Simulation summary

crystal & case & theory & remark & log10 uptake rate on Ru(0001) minus log10 uptake rate on HfO2 at 150 °C & log10 uptake rate on Ru(0001) minus log10 uptake rate on HfO2 at 250 °C & log10 uptake rate on Ru(0001) minus log10 uptake rate on HfO2 at 350 °C \\
\hline
bare Ru(0001) as against amorphous HfO2 with 6.7 × 10¹⁴ OH/cm² & initial uptake of HfI4 after the inhibitor butanal (100 Pa; a layer with a one-molecule gap in each cell wherever it stays), precursor gas at 10 Pa & transition-state theory on optB88-vdW//r²SCAN+rVV10 (no better than guessing on published processes) & r2SCAN+rVV10 missed its lab check on sticking probabilities; first steps on ideal surfaces, not a film's selectivity; one patch of a glass that a learned potential made; this approach missed its lab check on selectivity; uptake on HfO2 is rough; uptake on Ru(0001) may be too high & 0.0 & 0.0 & 0.0 \\